Computed values

Calculations on Va_As in MgCdGe2As4 (I-4) with r2SCAN+rVV10 with HSE06 band edges yield a zero phonon line (electron capture at charge 0) of 0.72 eV, a relaxation energy (electron capture at charge 0) of 0.18 eV, a mean phonon energy (electron capture at charge 0) of 21 meV, a lower bound on the Huang Rhys factor (electron capture at charge 0) of 8.8, a classical barrier to nonradiative capture (electron capture at charge 0) of 0.39 eV and an emission peak if radiative (electron capture at charge 0) of 0.53 eV.
Calculations on Se vacancy in Ge4SeS3 (P-1) with r2SCAN+rVV10 with HSE06 band edges (remark: further charges may be stable) yield a zero phonon line (hole capture at charge -1) of 1.05 eV, a relaxation energy (hole capture at charge -1) of 0.61 eV, a mean phonon energy (hole capture at charge -1) of 12 meV, a lower bound on the Huang Rhys factor (hole capture at charge -1) of 49.1, a classical barrier to nonradiative capture (hole capture at charge -1) of 0.08 eV and an emission peak if radiative (hole capture at charge -1) of 0.44 eV.
Calculations on N_i in Ba3P6O6N8 (P-3) with r2SCAN with HSE06 band edges (remark: further charges may be stable) yield a zero phonon line (electron capture at charge -2) of 3.80 eV, a relaxation energy (electron capture at charge -2) of 0.95 eV, a mean phonon energy (electron capture at charge -2) of 89 meV, a lower bound on the Huang Rhys factor (electron capture at charge -2) of 10.7, a classical barrier to nonradiative capture (electron capture at charge -2) of 2.12 eV and an emission peak if radiative (electron capture at charge -2) of 2.84 eV.
Calculations on Va_Ta in bismuth tantalum oxide Bi4Ta2O11 (P-1) (site multiplicity 2, Wyckoff letter i, coordinates 0.41, 0.2, 0.69) with r2SCAN with HSE06 band edges yield a zero phonon line (electron capture at charge -1) of 2.55 eV, a relaxation energy (electron capture at charge -1) of 1.46 eV, a mean phonon energy (electron capture at charge -1) of 98 meV, a classical barrier to nonradiative capture (electron capture at charge -1) of 0.20 eV, an emission peak if radiative (electron capture at charge -1) of 1.09 eV and an emission width at 300 K (electron capture at charge -1) of 0.91 eV.
With r2SCAN with HSE06 band edges, we obtain for Va_Mg in MgSeO4 (Pnma) a zero phonon line (electron capture at charge -1) of 3.02 eV, a relaxation energy (electron capture at charge -1) of 1.47 eV, a mean phonon energy (electron capture at charge -1) of 74 meV, a lower bound on the Huang Rhys factor (electron capture at charge -1) of 20.0, a classical barrier to nonradiative capture (electron capture at charge -1) of 0.41 eV and an emission peak if radiative (electron capture at charge -1) of 1.55 eV.
With r2SCAN with HSE06 band edges, we obtain for O_i in BaSO4 (Pnma) a zero phonon line (hole capture at charge -2) of 4.39 eV, a relaxation energy (hole capture at charge -2) of 1.68 eV, an emission peak if radiative (hole capture at charge -2) of 2.71 eV and an emission width at 300 K (hole capture at charge -2) of 0.75 eV.
Calculations on Ni_i in hafnium oxide HfO2 (Pca21) with r2SCAN with HSE06 band edges (remark: further charges may be stable) yield a zero phonon line (electron capture at charge +2) of 3.48 eV, a relaxation energy (electron capture at charge +2) of 1.68 eV, an emission peak if radiative (electron capture at charge +2) of 1.79 eV and an emission width at 300 K (electron capture at charge +2) of 0.78 eV.
With r2SCAN with HSE06 band edges, we obtain for Mg_Y in strontium yttrium oxide SrY2O4 (Cmcm) a zero phonon line (electron capture at charge 0) of 3.35 eV, a relaxation energy (electron capture at charge 0) of 1.19 eV, a mean phonon energy (electron capture at charge 0) of 45 meV, a lower bound on the Huang Rhys factor (electron capture at charge 0) of 26.4, a classical barrier to nonradiative capture (electron capture at charge 0) of 0.97 eV and an emission peak if radiative (electron capture at charge 0) of 2.16 eV.
Calculations on interstitial Ba in hexagonal BaAl2O4 (P63) with r2SCAN with HSE06 band edges (remark: further charges may be stable) yield a zero phonon line (hole capture at charge +1) of 5.12 eV, a relaxation energy (hole capture at charge +1) of 1.05 eV, a mean phonon energy (hole capture at charge +1) of 55 meV, a lower bound on the Huang Rhys factor (hole capture at charge +1) of 18.9, a classical barrier to nonradiative capture (hole capture at charge +1) of 3.97 eV and an emission peak if radiative (hole capture at charge +1) of 4.07 eV.
With r2SCAN with HSE06 band edges, we obtain for O vacancy in Bi4Ti3O12 (Aea2) (site 8b at 0.06 0.18 0.44) (remark: further charges may be stable; By its imaginary polar vibration the perfect crystal would distort at 0 K, and these numbers are for the undistorted form) a zero phonon line (hole capture at charge 0) of 2.82 eV, a relaxation energy (hole capture at charge 0) of 0.95 eV, a mean phonon energy (hole capture at charge 0) of 42 meV, a classical barrier to nonradiative capture (hole capture at charge 0) of 0.93 eV, an emission peak if radiative (hole capture at charge 0) of 1.87 eV and an emission width at 300 K (hole capture at charge 0) of 0.57 eV.
With r2SCAN+rVV10 with HSE06 band edges, we obtain for Ni_Zn in Zn2TeSe (P-4m2) a zero phonon line (hole capture at charge -1) of 1.44 eV, a relaxation energy (hole capture at charge -1) of 0.16 eV, a mean phonon energy (hole capture at charge -1) of 18 meV, a lower bound on the Huang Rhys factor (hole capture at charge -1) of 8.8, a classical barrier to nonradiative capture (hole capture at charge -1) of 2.49 eV and an emission peak if radiative (hole capture at charge -1) of 1.27 eV.
With r2SCAN+rVV10 with HSE06 band edges, we obtain for Bi vacancy in Sr2MgBiSb (Cmc21) a zero phonon line (hole capture at charge 0) of 0.98 eV, a relaxation energy (hole capture at charge 0) of 0.23 eV, a mean phonon energy (hole capture at charge 0) of 19 meV, a lower bound on the Huang Rhys factor (hole capture at charge 0) of 11.7, a classical barrier to nonradiative capture (hole capture at charge 0) of 0.62 eV and an emission peak if radiative (hole capture at charge 0) of 0.75 eV.
With r2SCAN with HSE06 band edges, we obtain for Cr_Ti in CaTiTeO6 (P312) a zero phonon line (hole capture at charge -1) of 2.73 eV, a relaxation energy (hole capture at charge -1) of 1.01 eV, a mean phonon energy (hole capture at charge -1) of 66 meV, a lower bound on the Huang Rhys factor (hole capture at charge -1) of 15.3, a classical barrier to nonradiative capture (hole capture at charge -1) of 0.72 eV and an emission peak if radiative (hole capture at charge -1) of 1.71 eV.
With r2SCAN with HSE06 band edges, we obtain for Li on Mg's site in KMgP3O9 (P-6c2) (remark: further charges may be stable) a zero phonon line (electron capture at charge 0) of 5.15 eV, a relaxation energy (electron capture at charge 0) of 1.41 eV, a mean phonon energy (electron capture at charge 0) of 94 meV, a lower bound on the Huang Rhys factor (electron capture at charge 0) of 15.0, a classical barrier to nonradiative capture (electron capture at charge 0) of 2.48 eV and an emission peak if radiative (electron capture at charge 0) of 3.74 eV.
Calculations on Sb_i in weberite Ca2Sb2O7 with r2SCAN with HSE06 band edges (remark: further charges may be stable) yield a zero phonon line (electron capture at charge +5) of 2.42 eV, a relaxation energy (electron capture at charge +5) of 1.22 eV, a mean phonon energy (electron capture at charge +5) of 44 meV, a lower bound on the Huang Rhys factor (electron capture at charge +5) of 28.0, a classical barrier to nonradiative capture (electron capture at charge +5) of 0.30 eV and an emission peak if radiative (electron capture at charge +5) of 1.20 eV.
Calculations on N on O's site in wurtzite ZnO (P63mc) with r2SCAN with HSE06 band edges yield a zero phonon line (hole capture at charge -1) of 1.57 eV, a relaxation energy (hole capture at charge -1) of 0.41 eV, a mean phonon energy (hole capture at charge -1) of 46 meV, a lower bound on the Huang Rhys factor (hole capture at charge -1) of 8.9, a classical barrier to nonradiative capture (hole capture at charge -1) of 0.82 eV and an emission peak if radiative (hole capture at charge -1) of 1.16 eV.
Calculations on H_O in B-Ta2O5 (Wyckoff position 8f (0.11, 0.45, 0.97)) with r2SCAN with HSE06 band edges (remark: further charges may be stable) yield a zero phonon line (hole capture at charge 0) of 4.15 eV, a relaxation energy (hole capture at charge 0) of 0.69 eV, a mean phonon energy (hole capture at charge 0) of 82 meV, a lower bound on the Huang Rhys factor (hole capture at charge 0) of 8.4, a classical barrier to nonradiative capture (hole capture at charge 0) of 4.35 eV and an emission peak if radiative (hole capture at charge 0) of 3.46 eV.
With r2SCAN with HSE06 band edges, we obtain for Nb_Hf in copper scandium hafnium sulfide CuScHfS4 (Imma) a zero phonon line (hole capture at charge 0) of 0.61 eV, a relaxation energy (hole capture at charge 0) of 0.20 eV, a mean phonon energy (hole capture at charge 0) of 34 meV, a lower bound on the Huang Rhys factor (hole capture at charge 0) of 6.0, a classical barrier to nonradiative capture (hole capture at charge 0) of 0.21 eV and an emission peak if radiative (hole capture at charge 0) of 0.41 eV.
Calculations on Va_Al in gallium aluminum oxide Ga7AlO12 (P-1) with r2SCAN with HSE06 band edges yield a zero phonon line (electron capture at charge -2) of 1.76 eV, a relaxation energy (electron capture at charge -2) of 1.07 eV, a mean phonon energy (electron capture at charge -2) of 59 meV, a lower bound on the Huang Rhys factor (electron capture at charge -2) of 18.3, a classical barrier to nonradiative capture (electron capture at charge -2) of 0.11 eV and an emission peak if radiative (electron capture at charge -2) of 0.69 eV.
With r2SCAN with HSE06 band edges, we obtain for Eu_Bi in BiGaTeO6 (P312) (remark: further charges may be stable; Its formation energy is below zero at every Fermi level, so either the crystal takes up this defect in bulk, or a competing phase that would limit it isn't listed) a zero phonon line (hole capture at charge -1) of 2.37 eV, a relaxation energy (hole capture at charge -1) of 0.43 eV, a mean phonon energy (hole capture at charge -1) of 68 meV, a lower bound on the Huang Rhys factor (hole capture at charge -1) of 6.4, a classical barrier to nonradiative capture (hole capture at charge -1) of 2.16 eV and an emission peak if radiative (hole capture at charge -1) of 1.94 eV.
Calculations on Ca on Ba's site in BaCaO2 (Pnma) with r2SCAN with HSE06 band edges yield a zero phonon line (electron capture at charge +1) of 3.62 eV, a relaxation energy (electron capture at charge +1) of 1.02 eV, a mean phonon energy (electron capture at charge +1) of 46 meV, a lower bound on the Huang Rhys factor (electron capture at charge +1) of 22.4, a classical barrier to nonradiative capture (electron capture at charge +1) of 1.65 eV and an emission peak if radiative (electron capture at charge +1) of 2.60 eV.
With r2SCAN with HSE06 band edges, we obtain for O vacancy in BiTaO4 (Pnna) (site 8e at 0.14 0.7 0.01) (remark: further charges may be stable) a zero phonon line (hole capture at charge -2) of 3.17 eV, a relaxation energy (hole capture at charge -2) of 0.97 eV, a mean phonon energy (hole capture at charge -2) of 40 meV, a lower bound on the Huang Rhys factor (hole capture at charge -2) of 23.9, a classical barrier to nonradiative capture (hole capture at charge -2) of 1.26 eV and an emission peak if radiative (hole capture at charge -2) of 2.21 eV.
With r2SCAN+rVV10 with HSE06 band edges, we obtain for Va_H in C16H10Cl4O6Zn (P-1) (site multiplicity 2, Wyckoff letter i, coordinates 0.5, 0.63, 0.51) a zero phonon line (electron capture at charge 0) of 2.15 eV, a relaxation energy (electron capture at charge 0) of 0.82 eV, a mean phonon energy (electron capture at charge 0) of 126 meV, a classical barrier to nonradiative capture (electron capture at charge 0) of 0.54 eV, an emission peak if radiative (electron capture at charge 0) of 1.33 eV and an emission width at 300 K (electron capture at charge 0) of 0.76 eV.
With DD-RSH-CAM, we obtain for Cd on P's site in CdSiP2 (I-42d) (remark: further charges may be stable) a zero phonon line (hole capture at charge 0) of 1.36 eV, a relaxation energy (hole capture at charge 0) of 0.23 eV, a mean phonon energy (hole capture at charge 0) of 28 meV, a lower bound on the Huang Rhys factor (hole capture at charge 0) of 8.2, a classical barrier to nonradiative capture (hole capture at charge 0) of 1.41 eV and an emission peak if radiative (hole capture at charge 0) of 1.14 eV.
With r2SCAN with HSE06 band edges, we obtain for C on O's site in BaTi2O5 (Pnma) (site 4c at 0.33 0.25 0.07) (remark: further charges may be stable) a zero phonon line (electron capture at charge +4) of 2.36 eV, a relaxation energy (electron capture at charge +4) of 1.36 eV, an emission peak if radiative (electron capture at charge +4) of 1.00 eV and an emission width at 300 K (electron capture at charge +4) of 0.68 eV.
Calculations on Mo_V in brannerite-type ZnV2O6 with r2SCAN with HSE06 band edges (remark: further charges may be stable) yield a zero phonon line (hole capture at charge 0) of 3.18 eV, a relaxation energy (hole capture at charge 0) of 0.66 eV, a mean phonon energy (hole capture at charge 0) of 73 meV, a lower bound on the Huang Rhys factor (hole capture at charge 0) of 9.0, a classical barrier to nonradiative capture (hole capture at charge 0) of 2.41 eV and an emission peak if radiative (hole capture at charge 0) of 2.52 eV.
Calculations on S vacancy in CdZn4Te4S (Imm2) with r2SCAN+rVV10 with HSE06 band edges yield a zero phonon line (hole capture at charge -1) of 1.57 eV, a relaxation energy (hole capture at charge -1) of 0.50 eV, a mean phonon energy (hole capture at charge -1) of 12 meV, a lower bound on the Huang Rhys factor (hole capture at charge -1) of 43.3, a classical barrier to nonradiative capture (hole capture at charge -1) of 0.58 eV and an emission peak if radiative (hole capture at charge -1) of 1.07 eV.
Calculations on Cr_Ge in wurtz-stannite Ag2CdGeS4 with r2SCAN with HSE06 band edges yield a zero phonon line (electron capture at charge +1) of 1.38 eV, a relaxation energy (electron capture at charge +1) of 0.15 eV, an emission peak if radiative (electron capture at charge +1) of 1.23 eV and an emission width at 300 K (electron capture at charge +1) of 0.21 eV.
Calculations on Sn on Sr's site in SrSnO3 (Cmcm) with r2SCAN with HSE06 band edges yield a zero phonon line (hole capture at charge 0) of 2.25 eV, a relaxation energy (hole capture at charge 0) of 0.74 eV, a mean phonon energy (hole capture at charge 0) of 55 meV, a lower bound on the Huang Rhys factor (hole capture at charge 0) of 13.4, a classical barrier to nonradiative capture (hole capture at charge 0) of 0.76 eV and an emission peak if radiative (hole capture at charge 0) of 1.51 eV.
Calculations on H_i in lithium copper oxide LiCuO (I4/mmm) with r2SCAN with HSE06 band edges yield a zero phonon line (hole capture at charge -1) of 1.61 eV, a relaxation energy (hole capture at charge -1) of 0.25 eV, an emission peak if radiative (hole capture at charge -1) of 1.35 eV and an emission width at 300 K (hole capture at charge -1) of 0.33 eV.
Calculations on Pr_As in orpiment (As2S3) (P21/c) (Wyck. 4e, frac. coords [0.1, 0.31, 0.23]) with r2SCAN+rVV10 with HSE06 band edges (remark: further charges may be stable) yield a zero phonon line (hole capture at charge -1) of 2.27 eV, a relaxation energy (hole capture at charge -1) of 0.55 eV, a mean phonon energy (hole capture at charge -1) of 22 meV, a lower bound on the Huang Rhys factor (hole capture at charge -1) of 25.6, a classical barrier to nonradiative capture (hole capture at charge -1) of 1.34 eV and an emission peak if radiative (hole capture at charge -1) of 1.72 eV.
With r2SCAN+rVV10 with HSE06 band edges, we obtain for As_S in BPS4 (I222) a zero phonon line (hole capture at charge -1) of 2.14 eV, a relaxation energy (hole capture at charge -1) of 0.31 eV, a mean phonon energy (hole capture at charge -1) of 56 meV, a classical barrier to nonradiative capture (hole capture at charge -1) of 2.70 eV, an emission peak if radiative (hole capture at charge -1) of 1.83 eV and an emission width at 300 K (hole capture at charge -1) of 0.35 eV.